compound & symmetry & system & method & remark & formation energy E$_{f}$ [eV] \\
\hline
tetragonal ScIrCoB$_{2}$ & I$\bar{4}$m2 & neutral Co monovacancy, 25-atom supercell, elemental reference states & AM05 & doubtful: it includes the strain energy of another functional's geometry & 2.56 \\
monoclinic Hf$_{2}$SnGeO$_{8}$ & C2/m & neutral Hf monovacancy, 36-atom supercell, elemental reference states & HSE06 hybrid DFT & doubtful: it includes the strain energy of another functional's geometry & 17.68 \\
tetragonal YIrAsO & P4/nmm & neutral N interstitial, 32-atom supercell, elemental reference states & HSE06 hybrid DFT & doubtful: it includes the strain energy of another functional's geometry & 1.66 \\
trigonal Ba$_{3}$ScTi$_{2}$O$_{9}$ & P$\bar{3}$m1 & neutral Ba monovacancy (site 1 of 2), 30-atom supercell, elemental reference states & HSE06 hybrid DFT & doubtful: it includes the strain energy of another functional's geometry & 8.61 \\
tetragonal Pt$_{3}$NiAl$_{4}$ & P4/mmm & neutral Pt monovacancy (14-fold site), 32-atom supercell, elemental reference states & vdW-DF2 & doubtful: it includes the strain energy of another functional's geometry & 0.20 \\
tetragonal ordered Zr$_{0.6}$Ti$_{0.4}$N & I4/mmm & neutral Zr antisite on the Ti site, 50-atom supercell, elemental reference states & r2SCAN meta-GGA & - & -0.25 \\
tetragonal La$_{14}$YAl & P4/mmm & neutral La monovacancy (site 2 of 5), 32-atom supercell, elemental reference states & DFT (PBEsol) & - & 1.57 \\
hexagonal Au$_{5}$Al & P$\bar{6}$2m & neutral Al monovacancy, supercell size: 36 atoms, chemical potential limit: Au-rich & HSE06 hybrid DFT & doubtful: it includes the strain energy of another functional's geometry & 0.55 \\
Nb2Ru & I4/mmm & neutral Nb vacancy, 27-atom cell, Ru-rich & PET-MAD-S 1.6 (machine-learned potential) & - & 2.00 \\
In2CrMnO6 & P1 & neutral O vacancy (site 1 of 6), 30-atom cell, from the pure elements & r²SCAN+rVV10 & - & 4.62 \\
monoclinic Mg$_{2}$Cd$_{5}$STe$_{6}$ & Cm & neutral Te monovacancy (site 1 of 6), 28-atom supercell, elemental reference states & r²SCAN+D4 & doubtful: it includes the strain energy of another functional's geometry & 3.12 \\
Nb6PtGe & Pm-3 & neutral Nb-on-Ge antisite, 32-atom cell, from the pure elements & DFT (PBEsol) & - & 0.67 \\
Nb4ZnAlC2 & P-6m2 & neutral Nb vacancy (site 1 of 2), 32-atom cell, from the pure elements & DFT (PBEsol) & - & 4.25 \\
tetragonal ScTiCu$_{4}$GaAl & P4/mmm & neutral Al monovacancy, 32-atom supercell, elemental reference states & DFT-LDA & doubtful: it includes the strain energy of another functional's geometry & 3.51 \\
monoclinic Lu$_{2}$AlNbO$_{7}$ & Cm & neutral native Nb interstitial, 33-atom supercell, elemental reference states & DFT (PBEsol) & - & 3.91 \\
Pt3Pd13 & Amm2 & neutral Pd vacancy (site 4 of 7), 32-atom cell, Pd-rich & HSE06 hybrid DFT & doubtful: it includes the strain energy of another functional's geometry & 1.39 \\